crystal	space group	case	theory	remark	result
Ag1 Br1 Cl1	-	neutral vacancy on the Cl sublattice in a sheet, 36-atom supercell	HSEsol	doubtful: the run may have ended in a false, metastable or unconverged electronic or spin state	density of states N(E) averaged over approximately E$_F$ ± 0.4 eV 0.646 states/eV per atom
ScAlGe	-	(100) film, about 8 Å thick (on the ordered crystal's own axes), with In for the outermost Al	WC	-	density of states N(E) averaged over approximately E$_F$ ± 0.2 eV 0.485 states/eV per atom
Ag1 B1 Se2	-	Al replacing B in a sheet, substitution level 1/8	r2SCAN	-	substitutional energy -1.7 eV
Co1 O3 Rb2	Cmce	-	PBEsol	not the ground state	density of states N(E) averaged over approximately E$_F$ ± 0.4 eV 0.599 states/eV per atom; degree of spin polarisation around E$_F$ -34.22 %; maximum local spin moment 0.871 μ_B
Al2 Sc3 Zn1(110) slab	P4/mmm	slab thickness = 4.6 Å	vdW-DF3-opt2	doubtful: it includes the strain energy of another functional's geometry	γ$_{surf}$ 1.5 J/m2
Mo4 S10 W1	Cm	2D sheet, 2-layer	HSE12	doubtful	ionization energy 6.0 eV
C2 Hf3 N2 Zr5	C2	-	r2SCAN	-	density of states N(E) averaged over approximately E$_F$ ± 0.4 eV 0.457 states/eV per atom; Zr$_4$CN–Hf$_4$CN mixing energy (I$\bar{4}$m2 endmembers as reference) -1.604 meV per atom
Cs1 Hg2 In1 Se4(001) slab	I222	slab thickness = 13.8 Å	HSE06	-	γ$_{surf}$ 0.1 J/m2